Calculated properties

SnCr6Si (space group P3, no. 143); SCAN+rVV10 (remark: doubtful: it includes the strain energy of another functional's geometry); energy relative to the ordered Pm-3 structure -1.430 meV/atom
BiZr6Ti (space group P-3, no. 147); mBEEF (remark: doubtful: it includes the strain energy of another functional's geometry); energy relative to the ordered Pm-3 structure -3.602 meV/atom